When CuHf6N4 (Cmcm) is calculated with r2SCAN, the density is 13.33 g/cc, the energy relative to competing phases is 11 meV per atom, the cohesive energy (E_coh) is 7.04 eV per atom and the electronic DOS g(EF) is 0.25 per eV per atom.
We ran PBEsol on L12 TiCo3 and found that its formation enthalpy is -0.29 eV per atom.
When a neutral O vacancy in Ti3GeO8 (C222) is calculated with HSE06, the vacancy-induced change in total magnetic moment is 0.00 μ_B.
We ran r2SCAN on the O interstitial in Cu3Ti-type Cu3Sn and found that its binding energy (BE) of one additional O atom is 0.88 eV, its relaxation volume Ω_rel of an interstitial oxygen atom is 14.0 Å^3 and its M_tot(host cell + one O atom) − M_tot(host cell) is 0.00 μ_B.
We ran r2SCAN on Zr8C4O3 (R-3m) and found that its formation enthalpy is -1.75 eV per atom.
When Sc3Mg4Al (Immm) is calculated with PBEsol, the V/N is 21.5 A^3/atom.
When Fe3Co2 (R-3m) is calculated with r2SCAN, the V/N is 11.5 A^3/atom.
When the (101) surface of Ag2CdSiS4 (Pc) is calculated with r2SCAN, the surface energy γ is 0.41 J m-2.
When Rb4SeBr2 (I41/amd) is calculated with r²SCAN+rVV10, the calculated smallest direct gap is 2.23 eV.
We ran r²SCAN+rVV10 on the (110) surface of ZrSnO4 (P2/c) and found that its surface energy γ is 1.63 J m-2.
We ran r2SCAN on GaAl7V24O72 (P-1) and found that its density is 2.88 g/cc, its energy relative to competing phases is 7 meV per atom and its cohesive energy (E_coh) is 5.93 eV per atom.
We ran r²SCAN+rVV10 on Na3Mg2In3 (R-3m) and found that its calculated bandgap is 0.00 eV.
We ran r2SCAN on Ti5Sn3O (P63/mcm) and found that its V/N is 16.6 A^3/atom.
When In5Te3 (Cmcm) is calculated with r²SCAN+rVV10, the density is 6.71 g/cc, the energy relative to competing phases is 114 meV per atom, the cohesive energy (E_coh) is 2.81 eV per atom and the electronic DOS g(EF) is 0.32 per eV per atom.
When C11b Zr2Pd is calculated with r2SCAN, the density is 7.98 g/cc, the energy relative to competing phases is -34 meV per atom, the cohesive energy (E_coh) is 5.64 eV per atom and the electronic DOS g(EF) is 0.61 per eV per atom. In the lab, Zr2Pd (amorphous) shows a density of 7.97 g/cm³ (melt-spun metallic glass, nominal composition).
When SbSiTe3 (R-3) is calculated with rev-vdW-DF2, the density is 5.49 g/cc and the energy relative to competing phases is -29 meV per atom.